r²SCAN gives the (100) half-Heusler GdPtSb surface (GdSb termination above Pt, from the bulk band edges) an ionization potential of 3.40 eV.
r²SCAN with HSE06 band edges gives interstitial O in SrAl2O4 (P21) a 0–0 transition energy for hole capture starting from charge state -2 of 3.03 eV, a Franck–Condon shift for hole capture at charge -2 of 1.42 eV, an average phonon energy for hole capture in charge state -2 of 44 meV, a lower bound on the Huang–Rhys factor S for hole capture in charge state -2 of 32.4, a classical energy barrier for hole capture by multiphonon emission at charge -2 of 0.46 eV and a vertical emission energy for radiative hole capture by the -2 state of 1.61 eV.
r²SCAN+rVV10 with HSE06 band edges gives a vacancy on the Po sublattice (VPo) in RbSb2Po4 (P-1, triclinic) (Wyckoff 2i, x = 0.38, y = 0.62, z = 0.1, growth conditions giving the defect its lowest formation energy) (remark: further charges may be stable; From another starting structure this defect rearranged the whole cell, so a lower form exists, its energies are upper limits, and its levels may be wrong) an energy of formation for net charge 0 with the electron chemical potential at the VBM of 0.68 eV and an energy of formation for net charge -2 with the electron chemical potential at the VBM of 1.79 eV.
HSE06 gives an O self-interstitial (O_i) in zircon-type scandium arsenate a (2+/3+) charge transition level above the VBM of 0.29 eV, a (2+/3+) charge transition level below the CBM of 5.71 eV, a (+/2+) charge transition level above the VBM of 1.42 eV, a (+/2+) charge transition level below the CBM of 4.58 eV, a (0/+) charge transition level above the VBM of 1.55 eV and a (0/+) charge transition level below the CBM of 4.45 eV.
r²SCAN predicts that the (10-11) InTi4N3 surface (P6_3/mmc, hexagonal) (In termination above Ti, Ti, N, TiN, In, N, Ti, Ti, Ti (out of TiN), Ti, N, N, N and TiN) has an E_vac − EF of 3.47 eV.
HSE06 predicts that Ca on Al's site next to a vacancy of Al in wurtzite AlN (P63mc) (remark: Ca_Al–v_Al(+1) can rearrange into a lower defect; the host may rearrange around Ca_Al–v_Al(+1); the host may rearrange around Ca_Al–v_Al(0); Ca_Al–v_Al can rearrange into a lower defect) has a (0/+) charge transition level above the VBM of 1.38 eV and a (0/+) charge transition level below the CBM of 4.22 eV.
DD-RSH-CAM predicts that interstitial Ar in 4H-SiC (P63mc) has a ZPL position for electron capture by a center of charge +2 of 1.78 eV, a Franck–Condon shift for electron capture at charge +2 of 0.43 eV, a luminescence band maximum for radiative capture of an electron by the defect with charge +2 of 1.35 eV and an emission linewidth at 300 K for electron capture by the +2 charge state of 0.44 eV.
r²SCAN with HSE06 band edges predicts that interstitial Pt in Na2PtSe2 (Cmc21) (remark: further charges may be stable) has a ZPL position for electron capture by a center of charge +1 of 1.25 eV, a Franck–Condon shift for electron capture at charge +1 of 0.19 eV, a mean phonon energy ħω for electron capture at q = +1 of 17 meV, a lower bound on the Huang–Rhys factor S for electron capture in charge state +1 of 11.2, a classical energy barrier to non-radiative electron capture by the defect in charge state +1 of 1.44 eV and a luminescence band maximum for radiative capture of an electron by the defect with charge +1 of 1.05 eV.
HSE06 gives a random solid solution of Hf0.625Ti0.375O2 (P2_1/c, monoclinic) a calculated E_gap of 4.28 eV.
r²SCAN with HSE06 band edges gives B on Si's site in Si5O(PO4)6 (R-3) (site 6c at 0 0 0.43) (remark: further charges may be stable) a number of unpaired electrons in the 0 charge state of 1 and a number of unpaired electrons in the -1 charge state of 0.00.
r²SCAN with HSE06 band edges gives Si incorporated on the B sublattice (SiB) in Ba2MgB6O12 (R-3, rhombohedral) a 0–0 transition energy for hole capture starting from charge state -1 of 4.02 eV, a Franck–Condon shift for hole capture at charge -1 of 1.91 eV, an average phonon energy for hole capture in charge state -1 of 77 meV, a lower bound on the Huang–Rhys factor S for hole capture in charge state -1 of 24.8, a classical energy barrier for hole capture by multiphonon emission at charge -1 of 0.58 eV and a vertical emission energy for radiative hole capture by the -1 state of 2.11 eV.
r²SCAN predicts that the (10-11) Dy2Co7B3 surface (P6/mmm, hexagonal) (B (out of CoB) termination above 3 Co and, on the other side, Co (out of CoB) termination above Dy) has an average surface energy of 2.46 J m-2 and a tensile surface stress averaged over both faces and all in-plane directions of 1.1 N/m.
r²SCAN predicts that the (11-20) surface of YSc2Mg6 (P6/mmm) (ending in 3 Mg over YSc2) has an E_vac − EF of 3.88 eV.
r²SCAN with HSE06 band edges predicts that O vacancy in Li2W2O7 (P-1) (site 2i at 0.08 0.71 0.87) has a 0–0 transition energy for hole capture starting from charge state +1 of 3.29 eV, a Franck–Condon shift for hole capture at charge +1 of 1.27 eV, an average phonon energy for hole capture in charge state +1 of 71 meV, a lower bound on the Huang–Rhys factor S for hole capture in charge state +1 of 18.0, a classical energy barrier for hole capture by multiphonon emission at charge +1 of 0.80 eV and a vertical emission energy for radiative hole capture by the +1 state of 2.02 eV.
r²SCAN predicts that Hf6N5 (C2/m, monoclinic) has a D(EF) with spin-orbit interaction of 0.33 per eV per atom and a binding energy per atom relative to free atoms (SOC included) of 7.20 eV per atom.
HSE06 predicts that H in an interstitial position (H_i) in LiMg2InSe4 (Pmn2_1, orthorhombic) has a (−/+) charge transition level above the VBM of 2.13 eV and a (−/+) charge transition level below the CBM of 0.98 eV.
r²SCAN+rVV10 with HSE06 band edges predicts that a Se self-interstitial (Se_i) in zinc-blende cadmium selenide (growth conditions giving the lowest defect formation energy) has an energy of formation for net charge +2 with the electron chemical potential at the VBM of 1.08 eV, an energy of formation for net charge +1 with the electron chemical potential at the VBM of 1.08 eV and an energy of formation for net charge 0 with the electron chemical potential at the VBM of 1.48 eV.
r²SCAN predicts that the (110) Pt3V2S8 surface (Pbam, orthorhombic) (Pt termination above S, S and V) has a calculated Eg,surf of 0.11 eV.
r²SCAN gives the (100) HfFeGa5 surface (P4/mmm, tetragonal) (3 Ga termination above HfFeGa2 and, on the other side, HfFeGa2 termination above 3 Ga) an average surface energy of 1.16 J m-2 and a tensile surface stress averaged over both faces and all in-plane directions of 2.4 N/m.
r²SCAN gives the (110) surface of rock-salt TiN (Fm-3m) (ending in TiN over TiN) an E_surf of 2.96 J m-2.
r²SCAN with HSE06 band edges gives a vacancy on the Ta sublattice (VTa) in double perovskite strontium yttrium tantalate a ZPL position for electron capture by a center of charge -1 of 2.88 eV and a Franck–Condon shift for electron capture at charge -1 of 2.96 eV.
HSE06 gives interstitial O in ilmenite-type LiNbO3 (R-3) a (3+/4+) charge transition level above the VBM of 0.28 eV, a (3+/4+) charge transition level below the CBM of 5.21 eV, a (2+/3+) charge transition level above the VBM of 1.06 eV, a (2+/3+) charge transition level below the CBM of 4.43 eV, a (+/2+) charge transition level above the VBM of 1.39 eV and a (+/2+) charge transition level below the CBM of 4.10 eV.
r²SCAN predicts that the (101) Rb2HgO2 surface (I4/mmm, tetragonal) (Rb termination above O) has an E − E_VBM of occupied surface states of 0.15 eV and an azimuthally averaged tensile surface stress of 0.1 N/m.
r²SCAN gives the (110) MgIrPdSn surface (F-43m, cubic) (MgIrPdSn termination above MgIrPdSn) an azimuthally averaged tensile surface stress of 2.7 N/m.